Calculated properties

Compound; Space group; Case; Theory; Result
ligand redistribution MoO2F2(g) + AlH3(g) → MoH(O)2F(g) + AlH2F(g); -; -; ωB97X-D3(BJ); "distance between the newly bonded Mo and H atoms in the first product 1.70 Å; first-product Mayer bond order for the newly created Mo–H bond 0.93; Hirshfeld charge q(Mo) in the first product 0.97 e; length of the newly formed Al–F bond in the second product 1.66 Å; Mayer bond order of the second product's new aluminum–fluorine bond 1.08; Hirshfeld (stockholder) charge on the second product's Al atom 0.61 e"
gas-phase insertion MoH2Cp2 + SiH2 → MoH(SiH3)Cp2; -; -; ωB97X-D3(BJ); "d(Mo-H) for the reacting bond of reactant 1 1.67 Å; MBO(Mo–H) for the reacting bond in the first reactant 0.84; net charge on the Mo atom in reactant 1 by Hirshfeld partitioning 0.35 e"
transition state of the gas-phase reaction MoH2Cp2 + cyclo[OSiH2OSiH2OSiH2OSiH2] → MoH(OSiH2OSiH2OSiH2OSiH3)Cp2; -; "singlet path; second reactant: a molecular model of a siloxane ring of four Si; surface modeled: silica"; ωB97X-D3(BJ); "length of the Mo-H bond being cleaved 2.31 Å; MBO of the breaking Mo–H bond 0.23; length of the Si-O bond being cleaved 1.74 Å; MBO of the breaking Si–O bond 0.75; forming Mo–O bond length 2.58 Å; forming-bond Mo-O Mayer BO 0.17"
reactant complex of the gas-phase ligand exchange MoH2Cp2 + BCl3 → MoHCp2Cl + BHCl2; -; singlet state; ωB97X-D3(BJ); "Mo–H separation for the bond that undergoes scission in the reaction 1.79 Å; Mayer bond order for the molybdenum–hydrogen bond that undergoes cleavage in the reaction 0.45; B–Cl separation for the bond that undergoes scission in the reaction 1.83 Å; Mayer bond order for the boron–chlorine bond that undergoes cleavage in the reaction 1.12; Mo–Cl separation for the bond created by the reaction 3.71 Å; MBO of the Mo–Cl bond that forms in the reaction 0.03"
gaseous MoH; -; name: molybdenum monohydride; ωB97X-D3(BJ); Mo–H separation 1.724 Å
the gas-phase reaction MoH2Cp2 + SiH3OSiOSiH3 → MoH(SiH(OSiH3)2)Cp2; -; "second reactant: a molecular model of a twofold Si, which is a silylene; surface modeled: silica"; ωB97X-D3(BJ); "molybdenum–hydrogen distance across the broken bond in the product 3.35 Å; Mayer bond order (MBO) of the cleaved Mo–H bond in the product 0.00; newly formed Mo–Si bond distance in the product 2.46 Å; Mayer bond order (MBO) of the newly formed Mo–Si bond in the product 0.87; newly formed Si–H bond distance in the product 1.49 Å; Mayer bond order (MBO) of the newly formed Si–H bond in the product 0.94"
transition state of the gas-phase reaction MoH2Cp2 + cyclo[OSiH2OSiH2OSiH2] → MoH(OSiH2OSiH2OSiH3)Cp2; -; "singlet path; second reactant: a molecular model of a siloxane ring of three Si; surface modeled: silica"; ωB97X-D3(BJ); "length of the Mo-H bond being cleaved 2.32 Å; MBO of the breaking Mo–H bond 0.24; length of the Si-O bond being cleaved 1.75 Å; MBO of the breaking Si–O bond 0.74; forming Mo–O bond length 2.55 Å; forming-bond Mo-O Mayer BO 0.17"
the gas-phase ligand exchange MoBr4 + Si2H6 → MoHBr3 + SiH3SiH2Br; -; -; ωB97X-D3(BJ); "distance between the newly bonded Mo and H atoms in the first product 1.65 Å; first-product Mayer bond order for the newly created Mo–H bond 0.97; Hirshfeld charge q(Mo) in the first product 0.47 e; length of the newly formed Si–Br bond in the second product 2.23 Å; Mayer bond order of the second product's new silicon–bromine bond 1.11; Si Hirshfeld charge (reaction site, product 2) 0.22 e"
reactant complex of the gas-phase abstraction MoH2Cp2 + Cl → MoHCp2 + HCl; -; doublet state; ωB97X-D3(BJ); "Mo–H separation for the bond that undergoes scission in the reaction 1.66 Å; Mayer bond order for the molybdenum–hydrogen bond that undergoes cleavage in the reaction 0.83; Cl–H separation for the bond created by the reaction 2.61 Å; MBO of the Cl–H bond that forms in the reaction 0.00"
gaseous MoHF⁻; -; sextet, anion of: fluorohydridomolybdenum; ωB97X-D3(BJ); "Mo–H separation 1.858 Å; Mo–F separation 2.065 Å; ∠F–Mo–H 180 °"
gaseous MoHCl2⁺; -; triplet, cation of: dichlorohydridomolybdenum; ωB97X-D3(BJ); "Mo–H separation 1.657 Å; center–ligand internuclear distance R(Mo–Cl) 2.144 Å; ∠Cl–Mo–Cl 131 °; ∠Cl–Mo–H 103 °"
ligand redistribution MoI4(g) + AlH3(g) → MoHI3(g) + AlH2I(g); -; -; ωB97X-D3(BJ); "distance between the newly bonded Mo and H atoms in the first product 1.65 Å; first-product Mayer bond order for the newly created Mo–H bond 0.97; Hirshfeld charge q(Mo) in the first product 0.36 e; length of the newly formed Al–I bond in the second product 2.45 Å; Mayer bond order of the second product's new aluminum–iodine bond 1.20; Hirshfeld (stockholder) charge on the second product's Al atom 0.46 e"
the gas-phase abstraction MoH2Cp2 + CH3 → MoHCp2 + CH4; -; -; ωB97X-D3(BJ); "d(Mo-H) for the reacting bond of reactant 1 1.67 Å; MBO(Mo–H) for the reacting bond in the first reactant 0.84; net charge on the Mo atom in reactant 1 by Hirshfeld partitioning 0.35 e"
gaseous MoHF; -; name: fluorohydridomolybdenum; ωB97X-D3(BJ); "Mo–H separation 1.717 Å; Mo–F separation 1.877 Å; ∠F–Mo–H 118 °"
ligand redistribution MoOCl3(g) + BH3(g) → MoH(O)Cl2(g) + BH2Cl(g); -; -; ωB97X-D3(BJ); "distance between the newly bonded Mo and H atoms in the first product 1.66 Å; first-product Mayer bond order for the newly created Mo–H bond 0.95; Hirshfeld charge q(Mo) in the first product 0.72 e"
product complex of the gas-phase reaction MoH2Cp2 + Si(NH2)4 → MoH(NH2)Cp2 + SiH(NH2)3; -; "singlet; second reactant: a molecular model of an amino group; surface modeled: silicon nitride"; ωB97X-D3(BJ); "Mo–H separation for the bond that undergoes scission in the reaction 4.11 Å; Mayer bond order for the molybdenum–hydrogen bond that undergoes cleavage in the reaction 0.00; Si–N separation for the bond that undergoes scission in the reaction 3.81 Å; Mayer bond order for the silicon–nitrogen bond that undergoes cleavage in the reaction 0.00; Mo–N separation for the bond created by the reaction 2.11 Å; MBO of the Mo–N bond that forms in the reaction 0.90"
gas-phase abstraction MoH2Cp2 + H → MoHCp2 + H2; -; -; ωB97X-D3(BJ); "d(Mo-H) for the reacting bond of reactant 1 1.67 Å; MBO(Mo–H) for the reacting bond in the first reactant 0.84; net charge on the Mo atom in reactant 1 by Hirshfeld partitioning 0.35 e"
the reactant complex of the gas-phase reaction MoH2Cp2 + HOSiH2OSiH2OH → MoH(OSiH2OSiH2OH)Cp2 + H2; -; "singlet; second reactant: a molecular model of a pair of neighbouring silanols; surface modeled: silica"; ωB97X-D3(BJ); "Mo–H separation for the bond that undergoes scission in the reaction 1.67 Å; Mayer bond order for the molybdenum–hydrogen bond that undergoes cleavage in the reaction 0.81; H–O separation for the bond that undergoes scission in the reaction 0.98 Å; Mayer bond order for the hydrogen–oxygen bond that undergoes cleavage in the reaction 0.88; Mo–O separation for the bond created by the reaction 3.66 Å; MBO of the Mo–O bond that forms in the reaction 0.00"
gaseous MoHCl4⁺; -; triplet, rearranged, cation of: tetrachlorohydridomolybdenum; ωB97X-D3(BJ); "Mo–H separation 2.941 Å; minimum interatomic separation between Mo and Cl 2.180 Å"
aluminum; Fm-3m, #225; pair of substitutional molybdenum (replacing aluminum) and interstitial hydrogen atoms, supercell size: 108 sites; r2SCAN; distance between the molybdenum and hydrogen atoms in the most energetically favorable arrangement found 1.75 Å
the gas-phase silylation MoH2Cp2 + SiH2Cl2 → MoH(SiHCl2)Cp2 + H2; -; -; ωB97X-D3(BJ); "d(Mo-H) for the reacting bond of reactant 1 1.67 Å; MBO(Mo–H) for the reacting bond in the first reactant 0.84; net charge on the Mo atom in reactant 1 by Hirshfeld partitioning 0.35 e; length of the hydrogen–silicon bond that reacts in the second reactant 1.47 Å; Mayer's bond order for the reacting hydrogen-silicon bond in the second-listed reactant 0.94"
gas-phase reaction MoH2Cp2 + SiH3NHSiH3 → MoH(N(SiH3)2)Cp2 + H2; -; "second reactant: a molecular model of an imide bridge; surface modeled: silicon nitride"; ωB97X-D3(BJ); "d(Mo-H) for the reacting bond of reactant 1 1.67 Å; MBO(Mo–H) for the reacting bond in the first reactant 0.84; net charge on the Mo atom in reactant 1 by Hirshfeld partitioning 0.35 e; length of the hydrogen–nitrogen bond that reacts in the second reactant 1.01 Å; Mayer's bond order for the reacting hydrogen-nitrogen bond in the second-listed reactant 0.91"
transition state of the gas-phase protolysis MoH2Cp2 + HCOOH → MoH(HCOO)Cp2 + H2; -; singlet pathway; ωB97X-D3(BJ); "length of the Mo-H bond being cleaved 2.34 Å; MBO of the breaking Mo–H bond 0.20; length of the H-O bond being cleaved 1.87 Å; MBO of the breaking H–O bond 0.00; forming Mo–O bond length 2.79 Å; forming-bond Mo-O Mayer BO 0.22"
the gas-phase abstraction MoHCp(CO)3 + H → MoCp(CO)3 + H2; -; -; ωB97X-D3(BJ); "d(Mo-H) for the reacting bond of reactant 1 1.70 Å; MBO(Mo–H) for the reacting bond in the first reactant 0.72; net charge on the Mo atom in reactant 1 by Hirshfeld partitioning 0.30 e"